* electron-induced dipolar dissociation of gaseous WFCl$_{4}$ into Cl⁻ and WFCl$_{3}$⁺: B2GP-PLYP-D3(BJ)//ωB97X-D3(BJ) (remark: not checked against measurements) thermochemical threshold at 0 K 7.72 eV